According to r2SCAN+SOC, orthorhombic intermetallic Sr2AuSn (space group Amm2) has a ΔH_f of -0.7 eV atom⁻¹. At the PBEsol level, K2InGaTe4 (space group C2) shows a ΔH_f of -0.6 eV atom⁻¹. According to mBEEF, monoclinic silver indium tin antimonide (Ag4In2SnSb) (space group Pm) (remark: doubtful: it includes the strain energy of another functional's geometry) has a ΔH_f of 0.0 eV atom⁻¹. At the r2SCAN+D3(BJ) level, monoclinic Sb2STe2 (space group P2/m) shows a ΔH_f of -0.2 eV atom⁻¹. At the MACE-MPA-0 (machine-learned potential) level, rhombohedral potassium gold sulfide (K3AuS2) (space group R32) shows a ΔH_f of -0.8 eV atom⁻¹. At the PBEsol level, monoclinic SiGe2P4 (space group P21/m) shows a ΔH_f of 0.2 eV atom⁻¹. According to HSE06, CSe2 (space group Pa-3) (remark: doubtful: it includes the strain energy of another functional's geometry) has a ΔH_f of 1.8 eV atom⁻¹. At the SCAN+rVV10 level, monoclinic ruthenium iron phosphide (RuFeP2) (space group P21/m) (remark: doubtful: it includes the strain energy of another functional's geometry) shows a ΔH_f of -0.6 eV atom⁻¹. At the PET-OMat-S (machine-learned potential) level, Rh3Ni3Ru2Al8 (space group P4/mmm) (P4/mmm order with 67% unlike pairs) shows a ΔH_f of -0.8 eV atom⁻¹. According to HSE06, B19 PtNb (remark: doubtful: it includes the strain energy of another functional's geometry) has a ΔH_f of -0.8 eV atom⁻¹. According to MACE-MPA-0+D3(BJ) (machine-learned potential), CO2 (space group P42/mnm) (started as P42/mnm) (remark: doubtful: it relaxed to a cell whose proportions differ from the given one's by over 8%) has a ΔH_f of -1.5 eV atom⁻¹. According to SCAN, rhombohedral cobalt titanium chloride (CoTiCl6) (space group R-3) (remark: doubtful: it includes the strain energy of another functional's geometry) has a ΔH_f of -1.5 eV atom⁻¹. According to r2SCAN+D3(BJ), monoclinic H2MgF4 (space group C2/m) has a ΔH_f of -2.5 eV atom⁻¹. At the r2SCAN level, Y3Os2Au (space group P4/mmm) (remark: doubtful: it includes the strain energy of another functional's geometry) shows a ΔH_f of -0.4 eV atom⁻¹. According to LAK, orthorhombic Tl2IrAsO8 (space group Cmmm) (remark: doubtful: it includes the strain energy of another functional's geometry) has a ΔH_f of -0.9 eV atom⁻¹. At the N12 level, hexagonal neptunium chloride (NpCl3) (space group P63/m) shows a ΔH_f of -1.8 eV atom⁻¹. Measurements on NpCl3 (P63/m) find a formation enthalpy of -904 kJ/mol (hexagonal, 298 K). According to PET-OMat-S (machine-learned potential), orthorhombic palladium selenide (Pd3Se2) (space group Cmcm) has a ΔH_f of -0.2 eV atom⁻¹. According to r2SCAN, Mn5ZnGa4 (space group P4/mmm) (remark: doubtful: it includes the strain energy of another functional's geometry) has a ΔH_f of -0.2 eV atom⁻¹. According to PBEsol, orthorhombic copper zinc hafnium sulfide (Cu2ZnHfS4) (space group Pmn21) has a ΔH_f of -0.8 eV atom⁻¹. At the revTPSS level, trigonal ordered BaAl1.5In0.5O4 (space group P3) (remark: doubtful: it includes the strain energy of another functional's geometry) shows a ΔH_f of -2.7 eV atom⁻¹. At the SevenNet-0 (machine-learned potential) level, orthorhombic magnesium lanthanum nitride (MgLa3N) (space group Pmmm) shows a ΔH_f of -0.6 eV atom⁻¹. According to PBEsol, Lu3CAs (space group Cmcm) has a ΔH_f of -0.8 eV atom⁻¹. At the TM level, trigonal titanium vanadium tin selenide (Ti2VSnSe8) (space group P3m1) (remark: doubtful: it includes the strain energy of another functional's geometry) shows a ΔH_f of -0.8 eV atom⁻¹. According to MS0, Mg2SnSe4 (space group Fd-3m) has a ΔH_f of -0.9 eV atom⁻¹.